When NbHfC (No. 156) is calculated with PET-MAD-S 1.6 (machine-learned potential) (remark: doubtful: the cell is unstable against strain in DFT), the bulk modulus B_0 is 166 GPa. We ran PET-OMat-S (machine-learned potential) on Hf5FeS6 (P-31m) (remark: not the ground state) and found that its bulk modulus B_0 is 134 GPa. When ordered Zr₀.₇₅Ti₀.₂₅AgIn (No. 215) is calculated with PBEsol, the bulk modulus B_0 is 102 GPa. When Sc₃GaN (No. 221) is calculated with SevenNet-0 (machine-learned potential), the bulk modulus B_0 is 113 GPa. We ran PBEsol on V₃Mn₆Al₂Ga (No. 71) (remark: doubtful) and found that its bulk modulus B_0 is 210 GPa. When Ag₂CuAuGa₈ (No. 139) is calculated with PBEsol, the bulk modulus B_0 is 78 GPa. When ordered BaSrTiSe₃.₅S₀.₅ (No. 1) is calculated with PBEsol, the bulk modulus B_0 is 32 GPa. When In2Ga2SSe3 (Pm) is calculated with HSE06+D3(BJ), the bulk modulus B_0 is 34 GPa. We ran r²SCAN on ordered Ge₀.₂₅Si₀.₇₅ (No. 42) and found that its bulk modulus B_0 is 83 GPa. We ran PBEsol on Ta₄CuAu₂ (No. 65) and found that its bulk modulus B_0 is 217 GPa. We ran r²SCAN on Cd₂AgInS₄ (No. 8) and found that its bulk modulus B_0 is 58 GPa. We ran PET-OMAD-S (machine-learned potential) on BeO (P42/mnm) and found that its bulk modulus B_0 is 199 GPa. In the lab, BeO (wurtzite, P63mc) shows a bulk modulus of 220.1 GPa.